Simulation summary

HSE gives SrCu2SiO4 [I-42m] a calculated band gap of 1.96 eV.

HSE predicts that Ba3SnS5 [P4/ncc] has a calculated band gap of 2.96 eV.